Calculated properties

Task: estimate the HSE06 result for F_O in low-density a-InGaZnO4 (5.53 g/cm³) (where the removed O had bonds to Zn (1.82 Å), Ga (1.90 Å) and In (2.21 and 2.49 Å)) (remark: a learned potential made the glass; not checked against measurements; one site in one model; includes a lasting rearrangement of the glass).
Answer: (-1/+1) transition level below the conduction band -0.41 eV

Task: estimate the r²SCAN result for one N atom replacing one O atom in amorphous In-Zn oxide (In:Zn atomic ratio 1:2) (at an O site with original Zn–O bond lengths of 1.88, 1.92, 1.94 and 2.12 Å) (remark: a learned potential made the glass; not checked against measurements, and a related check on crystals missed; a single hole may be bound too weakly; one site in one model; in a larger cell the conduction band may take its electrons).
Answer: (-1/0) acceptor level below the conduction band -0.07 eV and (-1/0) acceptor level above the valence band 0.98 eV

Q: What does HISS give for one N atom replacing one O atom in amorphous In-Ga-Zn oxide (In:Ga:Zn atomic ratio 2:1:3) (at an O site with original In–O bond lengths of 2.19, 2.22, 2.23 and 2.25 Å) (remark: a learned potential made the glass; not checked against measurements, and a related check on crystals missed; one site in one model)?
A: The (-1/+1) transition level below the conduction band is 1.16 eV and the (-1/+1) transition level above the valence band is 2.15 eV.

Task: estimate the DD-PBE0 result for one N atom replacing one O atom in amorphous Ga-Zn oxide (Ga:Zn atomic ratio 2:1) (at an O site with original Ga–O bonds of 1.85 and 2.03 Å and Zn–O bonds of 2.12 and 2.15 Å) (remark: a learned potential made the glass; not checked against measurements, and a related check on crystals missed; a single hole may be bound too weakly; one site in one model).
Answer: (-1/0) acceptor level below the conduction band 1.99 eV and (-1/0) acceptor level above the valence band 2.19 eV

Q: What does HISS give for one N atom replacing one O atom in amorphous In-Zn oxide (In:Zn atomic ratio 5:1) (O site originally coordinated by Zn (1.93 Å) and two In (2.10 and 2.14 Å)) (remark: a learned potential made the glass; not checked against measurements, and a related check on crystals missed; a single hole may be bound too weakly; one site in one model)?
A: The (0/+1) donor level below the conduction band is 0.09 eV, the (-1/0) acceptor level below the conduction band is 0.14 eV, the (0/+1) donor level above the valence band is 2.71 eV and the (-1/0) acceptor level above the valence band is 2.66 eV.

Task: estimate the HISS result for O interstitial in an amorphous In-Ga mixed oxide (In:Ga = 1:1 by moles of metal) (site with a peroxide configuration at q = 0, O–Ga = 1.91 Å and O–In = 2.34 Å on one O, O–In = 2.13 and 2.28 Å on the other) (remark: a learned potential made the glass; not checked against measurements, and a related check on crystals missed; a single hole may be bound too weakly; one site in one model; includes a lasting rearrangement of the glass).
Answer: (-1/0) acceptor level below the conduction band 1.36 eV, (-2/-1) double acceptor level below the conduction band 1.99 eV, (-1/0) acceptor level above the valence band 2.43 eV and (-2/-1) double acceptor level above the valence band 1.80 eV

Q: What does HSE06 give for O interstitial in 2:1:1 (In:Ga:Zn) amorphous In-Ga-Zn oxide (at a site where it relaxes in charge state 0 to a peroxide ion, with O–In bonds of 2.25, 2.27 and 2.28 Å on one O and 2.15 and 2.59 Å on the other) (remark: a learned potential made the glass; not checked against measurements, and a related check on crystals missed; a single hole may be bound too weakly; one site in one model; a lower form of another sort isn't counted)?
A: The (-1/0) acceptor level below the conduction band is 1.00 eV, the (-2/-1) double acceptor level below the conduction band is 1.49 eV, the (-1/0) acceptor level above the valence band is 1.47 eV and the (-2/-1) double acceptor level above the valence band is 0.98 eV.

Q: What does HSE06 (relaxed in HSE06) give for Cl on O's site in amorphous In-Ga-Zn oxide (In:Ga:Zn = 4:2:3) (at an O site originally bonded to Ga at 1.89 Å, Ga at 1.92 Å, In at 2.29 Å, In at 2.30 Å) (remark: a learned potential made the glass; not checked against measurements; one site in one model; includes a lasting rearrangement of the glass)?
A: The (-1/+1) transition level below the conduction band is -1.09 eV.

Q: What does HISS give for H interstitial in an amorphous In-Ga mixed oxide (In:Ga = 1:5 by moles of metal) (structure 8, 180 atoms per cell) (remark: a learned potential made the glass; not checked against measurements)?
A: The level depth EC − ε(+1/-1) with each charge at its own most stable site (charge -1 limited to the hydride form) is -0.03 eV and the depth of the thermodynamic transition level ε(+1/-1) below the CBM, using the most stable site for each charge is 0.21 eV.

Q: What does DD-PBE0 give for self-trapped holes (peroxide, charge state +2) in amorphous Ga-Zn-O (Ga:Zn = 1:5) (in a few-Å radius around an O site at the VB edge, original nearest neighbors Zn 1.89 Å, Zn 1.90 Å, Zn 1.92 Å) (remark: a learned potential made the glass; not checked against measurements, and a related check on crystals missed; one site in one model)?
A: The (0/+2) transition level below the conduction band is 2.39 eV and the (0/+2) transition level above the valence band is 1.27 eV.

Q: What does DD-PBE0 give for a +2 charged peroxide defect (self-trapped holes) in amorphous indium gallium zinc oxide (In:Ga:Zn = 5:1:3) (on atoms within a few Å of an O site at the top of the valence band, originally bonded to Zn at 1.98 Å, Ga at 1.99 Å, Zn at 2.16 Å, In at 2.16 Å) (remark: a learned potential made the glass; not checked against measurements, and a related check on crystals missed; one site in one model)?
A: The (0/+2) transition level below the conduction band is 1.52 eV and the (0/+2) transition level above the valence band is 1.28 eV.

Task: estimate the DD-PBE0 result for an interstitial O2 in amorphous InGaZnO_x (In:Ga:Zn = 1:4:1) (site bordering a void, geometry at charge 0: spin-triplet O2, one O without metal bonds, the other with d(O–In) = 2.62 Å) (remark: a learned potential made the glass; not checked against measurements, and a related check on crystals missed; one site in one model).
Answer: (-2/-1) double acceptor level below the conduction band 1.29 eV